Hf6InN (space group R-3, rhombohedral) was studied in r²SCAN, where its C15 equals -16.7 GPa. Co8Pt3 (space group C2/m, monoclinic) was studied in r²SCAN, where its total magnetic moment per atom equals 1.49 μB per atom. Within r²SCAN, Sr3IrO6 (space group R-3) is found to have a mean Bader charge on strontium atoms of 1.61 e, a mean Bader charge on iridium atoms of 2.28 e and a mean Bader charge on oxygen atoms of -1.19 e. Within r²SCAN, Yb(CO3)(OH) (space group P2_12_12_1, orthorhombic) is found to have a total magnetic moment per atom of 0.14 μB per atom.